crystal, case, functional, remark, result
"methyl-terminated amorphous SiO2 with residual OH (2.8 Si-CH3 and 1.4 OH per nm²), a model of SiOCH", "inhibitor layer of acetylacetone (enol) (bound by Hacac + OH* → C5H7O2* + H2O), surface cell area 1.45 nm²", ωB97M-V//r2SCAN+rVV10, r2SCAN+rVV10 missed its lab check on layers' densities and losses; another form might fill its gaps; one patch of a glass that a learned potential made; the slab may have a lower form; this layer may not form, "ΔE per molecule added, θ = 0 → 0.7 nm⁻² -0.12 eV; ΔE per molecule added, θ = 0.7 → 1.4 nm⁻² 1.12 eV"
bare monoclinic HfO2(-111), "ordered monolayer of the thiol C2H6S (R-SH → RS* + H*, R = ethyl, H* on a surface anion)", r2SCAN+rVV10 on rev-vdW-DF2 geometries, "not checked against measurements; a small difference, which magnifies errors; at one density or more, protons moved, so the layer isn't quite the equation's product", "incremental reaction energy per added molecule (2.29 → 4.58 nm⁻², negative if exothermic) -1.0 eV"
bare α-Al2O3(0001), "ordered monolayer of the thiol C12H10S (R-SH → RS* + H*, R = biphenyl-4-yl, H* on a surface anion)", BEEF-vdW on rev-vdW-DF2 geometries, "not checked against measurements; a small difference, which magnifies errors", "incremental reaction energy per added molecule (2.56 → 3.41 nm⁻², negative if exothermic) -2.3 eV; incremental reaction energy per added molecule (3.41 → 5.11 nm⁻², negative if exothermic) -0.6 eV"